With DFT (PBEsol), we obtain for Ta(110) surface (space group Im-3m) (film thickness 11.7 Å) (remark: doubtful: it includes the strain energy of another functional's geometry) a surface energy of 2.57 J/m². In experiments on Ta (bcc, Im-3m), the mean surface energy is 2.9 J/m² (value for 0 K). With PET-OMAD-S+D3(BJ) (machine-learned potential), we obtain for the (110) surface of TiSiO4 (space group Imm2) (4.9 Å film) a surface energy of 1.34 J/m². Calculations on Ge2SeTe(010) surface (space group Cm) (film thickness 12.1 Å) with DFT (PBEsol) yield a surface energy of 0.35 J/m². With DFT (PBE), we obtain for NaK2Cl3(110) surface (space group I4/mmm) (film thickness 6.2 Å) a surface energy of 0.10 J/m². With MACE-MPA-0+D3(BJ) (machine-learned potential), we obtain for hexagonal Li3Sb(0001) surface (space group P63/mmc) (film thickness 4.2 Å) a surface energy of 0.66 J/m². Calculations on Fe3Si(111) surface (space group Pm-3m) (film thickness 6.2 Å) with SevenNet-0 (machine-learned potential) yield a surface energy of 1.76 J/m². Calculations on BiSnCuAu(11-20) surface (space group P3m1) (film thickness 4.4 Å) with DFT (r2SCAN) (remark: doubtful: it includes the strain energy of another functional's geometry) yield a surface energy of 0.50 J/m². With DFT (PBE), we obtain for Fe2SrAs2(101) surface (space group I4/mmm) (film thickness 7.5 Å) (remark: doubtful) a surface energy of 0.95 J/m². With DFT (r2SCAN), we obtain for Al2GeSiO7(010) surface (space group Cm) (film thickness 7.8 Å) a surface energy of 1.82 J/m². Calculations on Ge3Si2C(11-20) surface (space group P3m1) (film thickness 5.6 Å) with DFT (PBEsol) yield a surface energy of 0.82 J/m². With DFT (r2SCAN), we obtain for rhombohedral Sb(11-20) surface (space group R-3m) (film thickness 8.8 Å) (remark: doubtful: it includes the strain energy of another functional's geometry) a surface energy of 0.36 J/m². Calculations on Co2GeSi(100) surface (space group P21) (film thickness 4.5 Å) with DFT (PBE) yield a surface energy of 1.41 J/m².